Calculated properties

Crystal; System; Method; Remark; Shortest bond length S-W (to the surface) [Å]; Longest bond length S-W (to the surface) [Å]; Height above the adsorbate-free surface's top heavy atom [Å]
clean W(110); S atom (bonded to 4 W of the surface) of reacted SF4 (split into S (on W) and 4 × F (on W)), adsorbed at a surface density of 0.88 × 10¹⁴ per cm²; r²SCAN+rVV10; other products may be lower; 2.39; 2.90; 1.7